Computed values

| formula | symmetry | system | functional | energy difference ΔE with respect to the unstrained lattice [meV per atom] | ⟨σ_∥⟩ (tension positive) [GPa] |
|---|---|---|---|---|---|
| rhombohedral HfZr3CN3 | R3m | +2.4% biaxial strain parallel to (0001), zero out-of-plane strain | PET-MAD-S 1.6 (machine-learned potential) | 21.13 | 11.13 |